Simulation summary

We ran HSE on TiZr2HfO8 (Pm) (biaxial ε∥ = +2%, (001) plane) and found that its computed smallest direct gap is 5.193 eV.
We ran HSEsol on SnSi5 (Cmc21) and found that its computed smallest direct gap is 0.831 eV.
We ran HSE on Al2Ga4InP7 (R3m) and found that its computed smallest direct gap is 2.199 eV.
We ran GW (G0W0@r2SCAN) on AlInPAs (Cm) and found that its computed smallest direct gap is 1.982 eV.
We ran HSE on AlVO4 (P2/c) and found that its computed smallest direct gap is 2.881 eV.
We ran HSE on Sc3Na2KSe6 (Cm) and found that its computed smallest direct gap is 2.878 eV.
When Zn5S3Te2 (Imm2) is calculated with HSE, the computed smallest direct gap is 1.761 eV and the hole mass (harmonic mean over directions) is 0.386 m_e.
We ran N12-SX on ScGaCu2S4 (I-42m) (in the unit cell of Cu2GaAlS4) and found that its computed smallest direct gap is 2.445 eV.
When AlIn4PAs4 (R3m) ([11-20] axis strained uniaxially by -3%) is calculated with PBEsol0, the computed smallest direct gap is 1.454 eV, the energy relative to the unstrained cell is 7.084 meV/atom and the uniaxial stress, positive in tension is -2.941 GPa.
We ran GW (G0W0@PBE) on HBr phase III (Cmc21) (at 1 GPa) and found that its computed smallest direct gap is 7.144 eV.
We ran WC on NiAs-type MgSe and found that its computed smallest direct gap is 2.365 eV. As measured, MgSe (zinc blende, F-43m) has a band gap of 4.05 eV (300 K).
We ran sX-LDA on InSc2YN4 (Pmmm) and found that its computed smallest direct gap is 1.544 eV.